Simulation summary

[one-shot HSE06 on r2SCAN+rVV10 orbitals and geometries] self-standing TiO2(001) film of 6 cationic layers derived from the bulk brookite structure, planes indexed using lattice constants 9.2, 5.4, 5.1 Å, after adsorption of 2 HF on each face of the 50 Å² cell (remark: not checked against measurements): surface energy σ (mean of both faces, relative to the crystal and free HF at 0 K) = 0.0 J m⁻², reaction energy per HF taken up by the bare film (negative if exothermic) = -1.403 eV
[LAK on r2SCAN geometries] amorphous mixed oxide of indium, gallium and zinc in the atomic proportions 4:2:3, O atom (bonded to 1 In, 1 Ga and 2 Zn; 3.55 Å from the defect) at an O vacancy holding one H (charge -1; as H on metal; the missing O was bonded to 2 In and 1 Ga; nearest metals Ga at 1.7 Å, In at 2.1 Å, Zn at 2.7 Å, In at 3.4 Å and Zn at 3.5 Å) (remark: such values missed their lab check; a learned potential made the glass; it may ionize in a larger cell; metals trap two of the electrons, and in HSE06 such forms are almost never as stable as charge +1; includes a lasting rearrangement of the glass): ¹⁷O C_Q = -3.05 MHz
[ωB97M-V/SMD//B3LYP-D4 with no outer waters] the aqueous equilibrium [Zn(H2O)6]²⁺ + C10H12N2O8⁴⁻ ⇌ [Zn(C10H12N2O8)]²⁻ + 6 H2O, ligand, in any protonation state: ethylenediaminetetraacetate (remark: this method missed its lab check; the method's mean absolute error on like measurements is 8.1 log units): base-10 logarithm of the binding constant K at 25 °C = 45.2, standard Gibbs free energy change for the reaction at 25 °C = -258.1 kJ/mol
[r2SCAN + T-matrix and Boltzmann transport] cubic boron nitride [#216], boron-site tin (SnB), charge state +1, free-carrier scattering neglected, defect concentration 1 × 10²⁰ cm⁻³ (remark: this method missed its lab check on dopants that give free carriers; the defect's scattering is probably a little low): phonon thermal conductivity k_ph at 300 K for a Casimir length of 20 nm = 55.9 W/m-K, phonon thermal conductivity k_ph at 300 K for a Casimir length of 100 nm = 134 W/m-K, phonon thermal conductivity k_ph at 300 K for a Casimir length of 1000 nm = 217 W/m-K
[harmonic transition-state theory on r2SCAN+rVV10//rev-vdW-DF2] CNH(ads) → CN(ads) + H(ads) on TiSi(210) (Si termination, b < c < a setting) (remark: the same calculation in rev-vdW-DF2 missed its lab check on barriers): log10 k_f(200 °C) in s⁻¹ = 4.4, log10 k_f(300 °C) in s⁻¹ = 6.1, log10 k_f(400 °C) in s⁻¹ = 7.3, log10 of the reverse reaction rate per site in s⁻¹ at unit coverages and 300 °C = 4.3
[HSE06-D3(BJ)//r2SCAN+rVV10 with a ωB97M-V cluster correction] otherwise hydrogen-covered silicon (110) surface, reaction BH3(g) → BH2* + H* (dissociative adsorption; BH2 goes to the Ge atom and H to the Si atom) at two bonded surface atoms (bare Si and bare Ge), A = 1.25 nm² per surface cell (remark: r2SCAN+rVV10 missed its lab check on barriers): activation energy with respect to the adsorbed reactant = 0.01 eV, E_TS relative to separated reactants = -1.44 eV, E_a,rev = 0.42 eV
[ωB97M-V/SMD//B3LYP-D4 with 12 explicit outer waters] reaction [Ir(H2O)6]³⁺ + Cl⁻ ⇌ [IrCl(H2O)5]²⁺ + H2O in aqueous solution (remark: this method missed its lab check; the method's mean absolute error on like measurements is 1.8 log units): base-10 logarithm of the binding constant K at 25 °C = 3.4, standard Gibbs free energy change for the reaction at 25 °C = -19.2 kJ/mol
[transition-state theory on PBEsol with r2SCAN+rVV10's prefactor] Rh_1/α-Al2O3(0001) (adatom on the bare support) (remark: the same calculation in r2SCAN+rVV10 missed its lab check on barriers): per-path rate constant for hopping in the lowest-barrier direction at 25 °C = 62000 s⁻¹, per-path rate constant for hopping in the lowest-barrier direction at 100 °C = 2.1e+06 s⁻¹, per-path rate constant for hopping in the lowest-barrier direction at 250 °C = 1.1e+08 s⁻¹, per-path rate constant for hopping in the lowest-barrier direction at 400 °C = 1e+09 s⁻¹